Computed values

Compound & Symmetry & Theory & Result \\
\hline
YSbBr$_6$ & R$\bar{3}$, no. 148 & r2SCAN+rVV10 & computed minimum direct band gap 2.78 eV \\
CaAgSb & Pnma, no. 62 & HSE06 hybrid DFT & computed minimum direct band gap 0.83 eV; mass per unit volume 5.93 g/cm^3; decomposition energy ΔE$_d$ (compound minus competing phases) 6 meV atom⁻¹ \\
LiCa$_2$NTe & P4/mmm, no. 123 & HSE06 hybrid DFT & computed minimum direct band gap 1.31 eV \\
β-SnF$_2$ & - & HSE06 hybrid DFT & computed minimum direct band gap 4.87 eV \\